Computed values

| Crystal | Symmetry | Case | Theory | Result |
|---|---|---|---|---|
| monoclinic RhBa4O | P2/m | - | HSE06 | density of states within about 0.4 eV of the Fermi level 0.502 states/eV per atom |
| tetragonal CuNiNb6 | I4/mmm | (100) slab, 4.6 Å thin film | r2SCAN | surface energy 2.15 J/m² |
| tetragonal GaNi3La2Ge4 | P-4m2 | neutral Ge_i defect, relative to the pure elements, supercell of 30 atoms | r2SCAN+rVV10 | formation energy 2.60 eV |
| Y4CoIrPd | P2/m | - | LDA | density of states within about 0.4 eV of the Fermi level 0.606 states/eV per atom |